Computed values

Within DFT-PBEsol, orthorhombic In₃AlP₃Sb [Pmm2] is found to have a softest optical mode frequency at q = 0 (negative if unstable) of 58.97 cm⁻¹. tetragonal Sr-Au-Zn-Sn compound SrAuZn₂Sn [I4mm] was studied in SevenNet-l3i5 (machine-learned potential), where its softest optical mode frequency at q = 0 (negative if unstable) equals 19.15 cm⁻¹. Within DFT-PBEsol, H4PbNCl3 [R3] (at 4 GPa) is found to have a softest optical mode frequency at q = 0 (negative if unstable) of 61.59 cm⁻¹, an average high-frequency dielectric constant of 3.942, a directionally averaged long-wavelength refractive index of 1.986 and a double refraction (n_e − n_o) of 0.113. MnP-type WP [Pnma] (+4.5% biaxial strain in the (001) plane) was studied in DFT-PBEsol, where its softest optical mode frequency at q = 0 (negative if unstable) equals 114.0 cm⁻¹. Within DFT-r2SCAN, monoclinic Cu₄Zn₂SiGeS₈ [Pm] is found to have a softest optical mode frequency at q = 0 (negative if unstable) of 64.32 cm⁻¹. Within DFT-HSE06, CdAs2 [I4122] is found to have a softest optical mode frequency at q = 0 (negative if unstable) of 53.00 cm⁻¹. trigonal ZnCd₂Se₃ (zinc cadmium selenide) [P3m1] (uniaxial strain ∥ [0001]: -3%, transverse dimensions constant) was studied in DFT-HSE06, where its softest optical mode frequency at q = 0 (negative if unstable) equals 22.98 cm⁻¹. tetragonal Y₂FeZnC (yttrium iron zinc carbide) [P4/mmm] (under uniaxial strain of +3.6% in the [110] direction) was studied in DFT-HSE06, where its softest optical mode frequency at q = 0 (negative if unstable) equals 49.88 cm⁻¹. SrInSn [P63mc] was studied in PET-OMat-S (machine-learned potential), where its softest optical mode frequency at q = 0 (negative if unstable) equals 63.47 cm⁻¹. RbBaAs [P4/nmm] was studied in DFT-r2SCAN, where its softest optical mode frequency at q = 0 (negative if unstable) equals 41.93 cm⁻¹, its κ_l,avg (300 K) equals 1.450 W m-1 K-1, its phonon thermal conductivity κ_ph in the plane normal to c at 300 K equals 1.573 W m-1 K-1, its phonon thermal conductivity along the c-axis at 300 K equals 1.205 W m-1 K-1 and its Tr(κ_L)/3 at 300 K with zero isotopic mass variance equals 1.453 W m-1 K-1. Within MACE-MPA-0 (machine-learned potential), Ti2Se3 [R-3c] is found to have a softest optical mode frequency at q = 0 (negative if unstable) of 60.54 cm⁻¹. Within PET-OMat-S (machine-learned potential), orthorhombic CaNb₂O₅ (calcium niobium oxide) [Pmmn] is found to have a softest optical mode frequency at q = 0 (negative if unstable) of -72.26 cm⁻¹.